Relaxed structures from a DFT study of these cases:
- bis(cyclopentadienyl)ruthenium adsorbed on amorphous Si2N2O with 1.7 NH2, 3.4 OH and 3.4 NH per nm²
- the reaction O-H* + RuCp2 → O-Ru(C5H5)* + CpH (RuCp2 = bis(cyclopentadienyl)ruthenium) on amorphous Si2N2O with 1.7 NH2, 3.4 OH and 3.4 NH per nm²
- the reaction N-H* + RuCp2 → N-Ru(C5H5)* + CpH (RuCp2 = bis(cyclopentadienyl)ruthenium) on amorphous Si2N2O with 1.7 NH2, 3.4 OH and 3.4 NH per nm²

They can include metastable forms and reference structures, such as a clean host or a free molecule. Learned potentials proposed many of the starting structures, and made any amorphous part.

A slab (C5H28N38O18RuSi35), relaxed in r2SCAN+rVV10 with the first 43 atoms held:
125
Lattice="10.922 0 0 0.0679 10.7905 0 0 0 32.5" pbc="T T F"
H 0.708 9.594 6
H 10.115 7.177 6.79
N 0.896 10.101 6.853
H 7.608 5.787 6.981
H 4.85 7.588 7.139
H 3.106 3.447 7.18
H 0.412 4.178 7.15
H 6.426 8.573 7.28
H 3.903 5.499 7.486
H 7.761 3.693 7.649
O 9.733 1.228 7.785
H 4.053 0.94 7.923
N 7.094 8.241 7.956
Si 10.594 10.637 7.956
N 2.712 3.195 8.079
Si 4.576 6.609 8.206
Si 7.427 6.565 8.23
Si 10.137 7.73 8.165
N 9.49 9.339 8.226
N 7.232 0.273 8.261
Si 1.631 9.395 8.302
H 3.095 9.39 8.338
N 7.762 3.068 8.436
Si 1.142 3.917 8.402
H 6.286 0.528 8.525
Si 8.35 1.5 8.583
N 0.922 7.84 8.628
Si 3.59 1.934 8.909
Si 7.85 9.495 8.861
N 6.018 6.035 9.082
N 8.939 6.819 9.06
N 0.775 10.541 9.269
N 3.588 7.161 9.469
O 0.424 2.97 9.571
N 1.164 5.246 9.554
Si 1.85 6.815 9.665
O 4.874 2.335 9.835
O 2.588 1.441 10.069
Si 8.107 3.356 10.133
N 8.503 1.684 10.304
N 9.365 4.446 10.44
Si 9.002 6.091 10.548
Si 0.161 4.258 10.594
Si 1.458 0.44 10.607
N 7.653 9.655 10.613
Si 6.162 5.466 10.729
N 6.686 3.828 10.954
Si 3.833 7.176 11.188
Si 7.767 0.534 11.253
Si 5.569 2.562 11.289
O 10.337 6.606 11.291
N 2.102 7.255 11.348
O 2.451 10.035 11.269
N 7.521 6.312 11.389
O 4.795 5.889 11.499
N 0.431 1.041 11.882
N 6.263 1.101 11.96
O 4.388 8.374 12.141
Si 1.806 8.782 12.066
N 0.135 9.109 12.07
O 4.606 3.353 12.31
N 0.427 4.019 12.32
Si 7.958 9.214 12.329
Si 10.424 7.642 12.549
N 8.799 10.73 12.535
Si 10.467 10.614 12.684
Si 0.833 2.413 12.864
Si 8.002 6.42 13.03
N 8.827 7.918 12.975
N 2.451 2.229 13.329
N 6.633 9.336 13.431
Si 5.922 0.182 13.452
Si 3.68 3.369 13.605
N 8.984 5.15 13.735
Si 10.745 5.071 13.7
N 0.36 6.741 13.704
N 2.307 8.679 13.719
Si 3.984 8.979 13.659
N 4.308 10.688 13.76
O 3.174 4.82 14.101
O 10.898 2.155 14.253
N 6.889 6.457 14.306
O 10.735 10.467 14.304
Si 3.232 1.125 14.424
O 6.604 1.033 14.677
Si 6.444 8.101 14.724
Si 1.369 7.678 14.774
N 4.349 2.428 14.907
O 6.707 3.758 14.857
N 4.77 8.207 14.947
Si 7.714 5.033 14.96
Si 0.297 0.889 15.241
N 0.597 4.575 15.159
Si 6.01 2.373 15.374
H 4.242 7.464 15.398
N 1.997 0.678 15.52
H 0.338 3.666 15.513
Si 2.239 5.014 15.454
H 10.793 9.114 15.521
N 2.342 6.678 15.782
O 0.493 8.477 15.902
O 7.298 8.528 16.052
H 2.256 10.726 16.184
H 3.359 3.379 16.379
H 7.84 7.834 16.436
N 8.318 5.149 16.547
O 10.379 1.003 16.596
H 9.3 5.388 16.609
O 2.826 4.134 16.696
H 2.203 6.92 16.757
N 6.341 2.221 17.046
H 8.119 4.365 17.158
H 6.44 1.284 17.408
H 5.873 2.815 17.714
Ru 10.161 1.961 18.241
H 1.483 3.638 18.498
H 9.966 4.781 18.753
C 0.653 3.248 19.069
C 10.276 3.848 19.198
C 0.624 2.007 19.791
H 1.435 1.3 19.875
C 9.46 2.997 19.999
H 8.419 3.156 20.235
C 10.233 1.856 20.355
H 9.881 1.003 20.914

A slab (C5H28N38O18RuSi35), relaxed in r2SCAN+rVV10 with the first 43 atoms held:
125
Lattice="10.922 0 0 0.0679 10.7905 0 0 0 32.5" pbc="T T F"
H 0.708 9.594 6
H 10.115 7.177 6.79
N 0.896 10.101 6.853
H 7.608 5.787 6.981
H 4.85 7.588 7.139
H 3.106 3.447 7.18
H 0.412 4.178 7.15
H 6.426 8.573 7.28
H 3.903 5.499 7.486
H 7.761 3.693 7.649
O 9.733 1.228 7.785
H 4.053 0.94 7.923
N 7.094 8.241 7.956
Si 10.594 10.637 7.956
N 2.712 3.195 8.079
Si 4.576 6.609 8.206
Si 7.427 6.565 8.23
Si 10.137 7.73 8.165
N 9.49 9.339 8.226
N 7.232 0.273 8.261
Si 1.631 9.395 8.302
H 3.095 9.39 8.338
N 7.762 3.068 8.436
Si 1.142 3.917 8.402
H 6.286 0.528 8.525
Si 8.35 1.5 8.583
N 0.922 7.84 8.628
Si 3.59 1.934 8.909
Si 7.85 9.495 8.861
N 6.018 6.035 9.082
N 8.939 6.819 9.06
N 0.775 10.541 9.269
N 3.588 7.161 9.469
O 0.424 2.97 9.571
N 1.164 5.246 9.554
Si 1.85 6.815 9.665
O 4.874 2.335 9.835
O 2.588 1.441 10.069
Si 8.107 3.356 10.133
N 8.503 1.684 10.304
N 9.365 4.446 10.44
Si 9.002 6.091 10.548
Si 0.161 4.258 10.594
Si 1.458 0.44 10.608
N 7.654 9.655 10.613
Si 6.162 5.466 10.729
N 6.687 3.828 10.954
Si 3.833 7.176 11.188
Si 7.768 0.535 11.253
Si 5.57 2.561 11.288
O 10.337 6.606 11.291
N 2.102 7.256 11.347
O 2.451 10.035 11.269
N 7.522 6.312 11.389
O 4.795 5.889 11.499
N 0.431 1.04 11.883
N 6.264 1.101 11.96
O 4.387 8.375 12.14
Si 1.806 8.782 12.066
N 0.135 9.109 12.07
O 4.605 3.352 12.308
N 0.425 4.019 12.321
Si 7.959 9.214 12.328
Si 10.425 7.642 12.549
N 8.799 10.73 12.535
Si 10.467 10.614 12.685
Si 0.832 2.413 12.866
Si 8.003 6.422 13.03
N 8.828 7.918 12.975
N 2.451 2.228 13.33
Si 5.922 0.181 13.45
N 6.633 9.336 13.429
Si 3.68 3.368 13.604
Si 10.744 5.071 13.7
N 8.983 5.152 13.738
N 0.361 6.741 13.704
N 2.306 8.68 13.719
Si 3.983 8.979 13.658
N 4.307 10.687 13.759
O 3.177 4.819 14.099
O 10.898 2.153 14.257
N 6.888 6.459 14.305
O 10.735 10.466 14.306
Si 3.233 1.124 14.424
O 6.603 1.028 14.677
Si 6.443 8.104 14.721
O 6.71 3.752 14.837
Si 1.368 7.676 14.775
N 4.351 2.426 14.906
N 4.769 8.205 14.946
Si 7.706 5.033 14.956
Si 0.299 0.887 15.244
N 0.599 4.575 15.156
Si 6.013 2.373 15.368
H 4.243 7.457 15.391
N 2 0.677 15.52
H 0.336 3.669 15.516
Si 2.241 5.011 15.451
H 10.791 9.11 15.526
N 2.343 6.676 15.78
O 0.493 8.473 15.905
O 7.304 8.542 16.041
H 2.26 10.728 16.188
H 3.365 3.381 16.369
H 7.791 7.834 16.471
O 10.387 0.995 16.605
N 8.266 5.135 16.561
O 2.822 4.126 16.692
H 9.217 5.465 16.672
H 2.221 6.922 16.756
N 6.355 2.233 17.038
H 8.131 4.298 17.117
H 6.454 1.299 17.408
H 5.899 2.836 17.706
H 0.152 4.78 17.974
Ru 10.207 2.091 18.169
H 1.926 2.904 18.695
C 10.895 3.996 18.696
C 0.922 2.989 19.079
H 8.766 4.33 19.323
C 9.678 3.759 19.413
C 0.268 2.121 20.017
C 9.86 2.607 20.223
H 0.695 1.238 20.468
H 9.106 2.141 20.839

A slab (H24N38O18Si35), relaxed in r2SCAN+rVV10 with the first 43 atoms held:
115
Lattice="10.922 0 0 0.0679 10.7905 0 0 0 32.5" pbc="T T F"
H 0.708 9.594 6
H 10.115 7.177 6.79
N 0.896 10.101 6.853
H 7.608 5.787 6.981
H 4.85 7.588 7.139
H 3.106 3.447 7.18
H 0.412 4.178 7.15
H 6.426 8.573 7.28
H 3.903 5.499 7.486
H 7.761 3.693 7.649
O 9.733 1.228 7.785
H 4.053 0.94 7.923
N 7.094 8.241 7.956
Si 10.594 10.637 7.956
N 2.712 3.195 8.079
Si 4.576 6.609 8.206
Si 7.427 6.565 8.23
Si 10.137 7.73 8.165
N 9.49 9.339 8.226
N 7.232 0.273 8.261
Si 1.631 9.395 8.302
H 3.095 9.39 8.338
N 7.762 3.068 8.436
Si 1.142 3.917 8.402
H 6.286 0.528 8.525
Si 8.35 1.5 8.583
N 0.922 7.84 8.628
Si 3.59 1.934 8.909
Si 7.85 9.495 8.861
N 6.018 6.035 9.082
N 8.939 6.819 9.06
N 0.775 10.541 9.269
N 3.588 7.161 9.469
O 0.424 2.97 9.571
N 1.164 5.246 9.554
Si 1.85 6.815 9.665
O 4.874 2.335 9.835
O 2.588 1.441 10.069
Si 8.107 3.356 10.133
N 8.503 1.684 10.304
N 9.365 4.446 10.44
Si 9.002 6.091 10.548
Si 0.161 4.258 10.594
Si 1.458 0.439 10.61
N 7.651 9.661 10.608
Si 6.164 5.467 10.729
N 6.688 3.83 10.952
Si 3.832 7.169 11.187
Si 7.766 0.539 11.255
Si 5.568 2.57 11.286
O 10.337 6.605 11.294
N 2.101 7.252 11.348
O 2.45 10.033 11.27
N 7.523 6.311 11.393
O 4.795 5.886 11.496
N 0.432 1.037 11.891
N 6.269 1.116 11.97
O 4.39 8.363 12.141
Si 1.808 8.777 12.067
N 0.137 9.106 12.072
O 4.589 3.366 12.283
N 0.411 4.017 12.326
Si 7.958 9.209 12.311
N 8.797 10.726 12.532
Si 10.424 7.64 12.554
Si 10.463 10.608 12.681
Si 0.828 2.417 12.873
Si 8.005 6.418 13.038
N 8.825 7.919 12.971
N 2.45 2.233 13.322
Si 5.919 0.177 13.441
N 6.626 9.335 13.397
Si 3.682 3.373 13.591
Si 10.732 5.075 13.717
N 0.357 6.745 13.713
N 2.313 8.671 13.719
Si 3.989 8.97 13.655
N 4.307 10.679 13.731
N 8.974 5.158 13.764
O 3.186 4.819 14.102
O 10.917 2.131 14.28
N 6.871 6.467 14.3
O 10.706 10.454 14.311
Si 3.252 1.124 14.391
O 6.59 0.972 14.718
Si 6.454 8.113 14.699
O 6.766 3.705 14.777
Si 1.381 7.665 14.78
N 4.375 2.413 14.861
Si 7.672 5.048 14.979
N 4.782 8.221 14.958
N 0.61 4.563 15.145
Si 0.343 0.846 15.223
Si 6.028 2.369 15.353
H 4.263 7.463 15.398
N 2.034 0.631 15.492
H 0.322 3.681 15.535
Si 2.246 4.998 15.457
H 10.772 9.055 15.57
N 2.359 6.664 15.781
O 0.544 8.485 15.925
O 7.41 8.522 15.965
H 7.593 9.463 16.044
H 2.295 10.598 16.053
H 3.386 3.38 16.413
O 10.458 0.901 16.63
N 8.05 5.166 16.617
O 2.805 4.106 16.697
H 2.21 6.898 16.756
N 6.33 2.312 17.027
H 8.595 5.944 16.955
H 8.216 4.321 17.144
H 0.047 1.09 17.418
H 6.227 1.445 17.53
H 6.079 3.1 17.606

A slab (C5H28N38O18RuSi35), relaxed in r2SCAN+rVV10 with the first 43 atoms held:
125
Lattice="10.922 0 0 0.0679 10.7905 0 0 0 32.5" pbc="T T F"
H 0.708 9.594 6
H 10.115 7.177 6.79
N 0.896 10.101 6.853
H 7.608 5.787 6.981
H 4.85 7.588 7.139
H 3.106 3.447 7.18
H 0.412 4.178 7.15
H 6.426 8.573 7.28
H 3.903 5.499 7.486
H 7.761 3.693 7.649
O 9.733 1.228 7.785
H 4.053 0.94 7.923
N 7.094 8.241 7.956
Si 10.594 10.637 7.956
N 2.712 3.195 8.079
Si 4.576 6.609 8.206
Si 7.427 6.565 8.23
Si 10.137 7.73 8.165
N 9.49 9.339 8.226
N 7.232 0.273 8.261
Si 1.631 9.395 8.302
H 3.095 9.39 8.338
N 7.762 3.068 8.436
Si 1.142 3.917 8.402
H 6.286 0.528 8.525
Si 8.35 1.5 8.583
N 0.922 7.84 8.628
Si 3.59 1.934 8.909
Si 7.85 9.495 8.861
N 6.018 6.035 9.082
N 8.939 6.819 9.06
N 0.775 10.541 9.269
N 3.588 7.161 9.469
O 0.424 2.97 9.571
N 1.164 5.246 9.554
Si 1.85 6.815 9.665
O 4.874 2.335 9.835
O 2.588 1.441 10.069
Si 8.107 3.356 10.133
N 8.503 1.684 10.304
N 9.365 4.446 10.44
Si 9.002 6.091 10.548
Si 0.161 4.258 10.594
Si 1.46 0.437 10.61
N 7.652 9.658 10.604
Si 6.165 5.467 10.73
N 6.688 3.83 10.951
Si 3.833 7.167 11.187
Si 7.766 0.537 11.251
Si 5.568 2.57 11.285
O 10.338 6.604 11.294
N 2.102 7.25 11.348
O 2.452 10.03 11.271
N 7.522 6.31 11.395
O 4.794 5.882 11.496
N 0.435 1.034 11.893
N 6.266 1.112 11.954
O 4.392 8.36 12.142
Si 1.81 8.775 12.07
N 0.14 9.104 12.076
O 4.596 3.363 12.294
N 0.415 4.013 12.327
Si 7.959 9.207 12.305
N 8.798 10.724 12.528
Si 10.422 7.639 12.555
Si 10.464 10.606 12.682
Si 0.835 2.412 12.874
Si 7.998 6.415 13.045
N 8.823 7.917 12.969
N 2.455 2.229 13.329
Si 5.918 0.186 13.429
N 6.623 9.341 13.385
Si 3.689 3.366 13.603
Si 10.73 5.074 13.708
N 0.359 6.742 13.711
N 2.32 8.664 13.721
Si 3.995 8.97 13.657
N 4.31 10.678 13.735
N 8.976 5.153 13.756
O 3.177 4.809 14.113
O 10.923 2.127 14.282
N 6.883 6.478 14.322
O 10.702 10.45 14.314
Si 3.255 1.121 14.402
O 6.597 1.004 14.683
Si 6.466 8.13 14.697
O 6.734 3.761 14.84
Si 1.385 7.659 14.779
N 4.375 2.408 14.876
Si 7.716 5.061 15.015
N 4.789 8.22 14.962
Si 0.343 0.84 15.226
N 0.585 4.566 15.155
Si 6.032 2.384 15.369
H 4.273 7.444 15.371
N 2.033 0.625 15.497
H 0.312 3.661 15.506
Si 2.228 4.983 15.46
H 10.779 9.049 15.572
N 2.355 6.65 15.785
O 0.549 8.477 15.925
O 7.403 8.634 15.947
H 7.667 9.558 15.884
H 2.294 10.601 16.071
H 3.399 3.387 16.444
O 10.453 0.884 16.63
N 8.276 5.178 16.602
O 2.772 4.085 16.702
H 9.27 5.407 16.695
H 2.192 6.887 16.758
N 6.261 2.31 17.05
H 4.691 5.865 17.013
H 0.021 1.152 17.409
H 6.39 1.418 17.499
H 6.859 3.017 17.46
C 5.224 6.017 17.939
H 5.791 8.193 17.892
Ru 7.272 5.798 18.163
C 5.772 7.255 18.427
H 5.2 3.969 18.857
C 5.485 5.008 18.932
C 6.343 7.006 19.711
C 6.17 5.631 20.023
H 6.884 7.725 20.307
H 6.54 5.131 20.905
